{"formula": "gamma-vanadium dihydride", "sg": "#225", "xc": "r²SCAN", "lattice parameter a [Å]": 4.188, "experimental value": "a = 4.275 Å (CaF2 type)"}